InGaZnO₄ in a low-density amorphous state at 5.53 g/cm³, In atom (neighbours O at 2.10, 2.17 and 2.28 Å; nearest metal Zn at 3.33 Å; 2.19 Å from the defect) with the most spin in its sphere at an O vacancy holding one H (charge 0; as H on metal; the missing O was bonded to 2 In and 1 Zn; nearest metals Zn at 1.9 Å, In at 2.2 Å, In at 2.2 Å, In at 3.2 Å and Zn at 3.2 Å)
functional: HSE06 on r2SCAN geometries
remark: a learned potential made the glass; it may ionize in a larger cell; this form is never the stable one in HSE06
integrated s spin density within the atom's PAW sphere: 0.306 electrons
p component of the local spin magnetization in the PAW sphere: 0.075 electrons
d-projected spin population within the atomic PAW sphere: -0.001 electrons